When a surface O atom (bonded to H and Si, and to Hf of the adsorbate; donating an H bond to O; 0.1 Å above the adsorbate-free surface's top heavy atom; one of 2 alike) beside intact adsorbed HfCl4 on α-quartz SiO2(0001) with 9.7 geminal silanols per nm² (coverage 0.70 per nm²) is calculated with r²SCAN+rVV10, the bond length O-H is 0.99 Å, the bond length O-Si is 1.68 Å, the bond length O-Hf (to the adsorbate) is 2.29 Å and the hydrogen-bond length from H to its acceptor (donated to O) is 1.94 Å.
We ran r²SCAN on P solute at the Σ3 (111)[11̄0] STGB in fcc Rh (0.75 nm² per solute atom) (remark: only its sign was checked against measurements; the host has moments that may be an artifact) and found that its Rice-Wang change in the work of separation per solute atom (negative if embrittling) (solute at its most stable site on either fracture surface) is -1.81 eV and its change in the work of separation per area (solute at its most stable site on either fracture surface) is -0.39 J/m².
We ran LAK on r²SCAN geometries on an O atom (bonded to 4 In; to 3 In without the defect; 3.33 Å from the defect) at an O vacancy (charge +2; the missing O was bonded to 3 In and 1 Ga; nearest metals In at 2.4 Å, In at 2.4 Å, In at 2.7 Å, Ga at 3.0 Å and Ga at 3.5 Å) in amorphous indium gallium oxide with an atomic In:Ga ratio of 3:1 (remark: such values missed their lab check; a learned potential made the glass; includes a lasting rearrangement of the glass; the sign means little, as η is near 1) and found that its quadrupole coupling C_Q of ¹⁷O is -2.65 MHz.
We ran r²SCAN+rVV10 on the reaction Si-O + H2O → Si-OH + H-O of one molecule with one Si-O bond in Si₄O₅N₂ in non-crystalline form (state: product, site: one bond picked for low ETS, r = 1.64 Å, attacked Si coordination: 3 O + 1 N, leaving O coordination: 2 Si at 94° to the bond) (remark: a learned potential made the glass) and found that its distance from the attacked Si to the leaving O is 3.01 Å, its distance from the attacked Si to the molecule's O is 1.64 Å, its distance from the molecule's O to the transferred H is 2.08 Å and its distance from the leaving O to the transferred H is 0.96 Å.
When an inhibitor layer of 1-octanethiol (bound by OctSH + OH* → C8H17S* + H2O) on amorphous Al₂O₃ with 7.2 OH/nm² (A = 1.11 nm² per cell) is calculated with rev-vdW-DF2//r²SCAN+rVV10 (remark: r2SCAN+rVV10 missed its lab check on layers' densities and losses; one patch of a glass that a learned potential made; the full layer is unfavourable at 200 °C and 100 Pa; the slab has a lower form), the reaction energy per added molecule (from 3.6 to 4.5 per nm²) is 0.34 eV and the reaction energy per added molecule (from 4.5 to 5.4 per nm²) is 0.33 eV.
When the gas-phase dissociative ionization e⁻ + PMe2(NHMe) → PMe2 + NHMe⁺ (rearranged) + 2 e⁻ is calculated with CCSD(T)//ωB97X-D3(BJ) (remark: not checked against measurements), the thermochemical threshold energy at 0 K is 9.17 eV.
When an In atom (bonded to 6 O at 2.05 to 2.25 Å) in amorphous indium gallium oxide with an atomic In:Ga ratio of 1:1 (defect-free, melt-quenched sample 1) is calculated with r²SCAN with semicore states (remark: such values missed their lab check, which had only other elements; a learned potential made the glass), the quadrupole coupling C_Q of ¹¹⁵In is -264 MHz.
When the gas-phase reaction TiF2(OH)2 → TiF(OH)2 + F is calculated with a collision-limit estimate on ωB97M(2)//PBE0-D3(BJ) (remark: not checked against measurements), the log10 of an upper bound on the high-pressure rate constant in s⁻¹ (200 °C) is -44.2, the log10 of an upper bound on the high-pressure rate constant in s⁻¹ (300 °C) is -33.6 and the log10 of an upper bound on the high-pressure rate constant in s⁻¹ (400 °C) is -26.1.